First-principles data

AsS (P63/mmc), at 4.5 GPa / TASK (remark: doubtful) / ⟨vF⟩: 10.52 10⁵ m/s
MgMnSe₂ (P4̄m2), biaxial ε∥ = +2%, (001) plane / DFT-PBEsol / mh* (harmonic average over directions): 0.352 m0 / max. atomic spin moment ms: 4.283 μ_B / spin-orbit-induced magnetic anisotropy energy (positive for an easy axis): 0.031 meV per atom / magnetocrystalline anisotropy energy per unit volume (positive values favor an easy axis): 0.195 MJ/m³ / orbital magnetic moment of the most magnetic element: 0.012 μ_B / ΔE vs. the undeformed cell: 2.377 meV per atom
Fe₂Pt₃Ni₂ (I4mm) / PBEsol+DMFT / highest long-lived on-site d-electron moment in the paramagnetic (PM) phase: 2.512 μ_B / largest instantaneous d-electron local moment: 2.772 μ_B
Mn₃Fe₂Pt (P3m1) / hybrid DFT (HSE06) (remark: not the ground state) / electronic density of states near the Fermi level (within about 0.2 eV): 0.385 states/eV per atom / DOS spin polarization near EF: -33.67 % / max. atomic spin moment ms: 4.249 μ_B
Cu₂GeS₃ (Cm) / SOGGA11 / electronic density of states near the Fermi level (within about 0.4 eV): 0.362 states/eV per atom
TaTiCo₆ (Pmm2) / DFT (r2SCAN) (remark: doubtful) / magnetization M: 0.88 Bohr magnetons per atom
HfTa₂S₂Se₄ (P3m1), biaxial ε∥ = +4.5%, (0001) plane / DFT (LDA) / electronic density of states near the Fermi level (within about 0.2 eV): 0.748 states/eV per atom
InGa₂ (I4/mmm) / MACE-MPA-0 (machine-learned potential) (remark: doubtful: it relaxed to a cell whose proportions differ from the given one's by over 8%) / bulk modulus K: 45 GPa
InGaSe2 (P42/m) / hybrid DFT (HSE06) / optical absorption threshold at 10 per micron: 2.583 eV / power reflection coefficient at 589 nm: 19.04 % / RI at 589 nm: 2.548 / imaginary refractive index (589 nm): 0.000 / RI at 193 nm: 1.788 / imaginary refractive index (193 nm): 1.502
Pt2Pd8MgInGe2 (I4/mmm), +3.6% biaxial strain in the (001) plane, other dimensions held / DFT (r2SCAN) / average nearest-neighbour interatomic distance: 2.648 Å / shortest bond length from In to its first coordination sphere: 2.887 Å / longest center-to-vertex distance in the In coordination polyhedron: 2.930 Å
CsScMnI6 (P312), +3% biaxial strain in the (0001) plane / DFT-PBEsol / volume per atom: 45.8 Å³/atom
VSn2PtS8 (P2/m), -2.4% uniaxial strain along [100] / OFR2 / electronic density of states near the Fermi level (within about 0.4 eV): 0.294 states/eV per atom / DOS spin polarization near EF: 55.22 % / max. atomic spin moment ms: 1.159 μ_B